Computed values

Q: What does r²SCAN give for the (010) facet of monoclinic SnPbS$_2$ [C2/m, #12] (6.2 Å thick layer)?
A: The ionization energy is 4.24 eV.

Task: estimate the HISS result for the V$_{Cu}^{×}$ defect (site 4 of 5) in trigonal Sn$_8$Cu$_5$Au$_3$ [P3m1, #156] (48-atom supercell).
Answer: density of states within about 0.4 eV of the Fermi energy 0.288 states/eV per atom

Q: What does PBEsol give for a (110)-oriented film of Zr$_3$Te (roughly 10 Å in thickness, outermost Te sites occupied by Se)?
A: The mean nearest-neighbor separation is 2.954 angstrom, the thickness between the outermost atoms is 7.824 angstrom and the nearest-neighbour separation between a substitutional atom and the host film is 2.940 angstrom.

Q: What does r²SCAN give for the Ni$_{Fe}$ defect in tetragonal PtFeHf$_4$ [P4/mcc, #124] (on 1 of 4 sublattice sites)?
A: The lattice parameter a is 6.396 angstrom, the c lattice constant is 5.550 angstrom, the average nearest-neighbor distance at the 10-coordinate dopant site is 2.688 angstrom and the per-atom volume change ΔV/V$_0$ is -0.335 %.